Calculated properties

r2SCAN+rVV10 gives MgZnGe in No. 129 a bulk modulus B of 71 GPa.
r2SCAN meta-GGA predicts that AlV₃O₉ in No. 15 has a bulk modulus B of 50 GPa.
r2SCAN meta-GGA gives In₄GeS₄ in No. 205 a bulk modulus B of 33 GPa.
r2SCAN+rVV10 predicts that CuHg₂BS₄ in No. 121 has a bulk modulus B of 82 GPa.
r2SCAN meta-GGA gives Nb₂W₃Mo₂ in No. 139 a bulk modulus B of 262 GPa.
r2SCAN meta-GGA predicts that MnNiP₂ in No. 26 (ISPIN = 1) has a bulk modulus B of 191 GPa.
r2SCAN meta-GGA gives ErNiAl₄ in No. 63 a bulk modulus B of 103 GPa.
r2SCAN+rVV10 gives Ge₂Sb₂Se₅ in No. 164 a bulk modulus B of 42 GPa.